First-principles data

## C-type yttrium oxide, oxygen vacancy (VO), charge -1, spin 1/2, about C1 symmetry, nucleus: Y with 6 O at 2.24 to 2.38 Å, 3.9 Å from the atom with the most spin
PBEsol on HSE06 geometries results
remark: hardly checked against measurements for such a metal; the orbital term is left out, and may be large; the isotropic part lacks core polarization
isotropic part of the ⁸⁹Y hyperfine tensor: -9.41 MHz
⁸⁹Y dipolar hyperfine coupling constant T (A∥ = A_iso + 2T): -1.58 MHz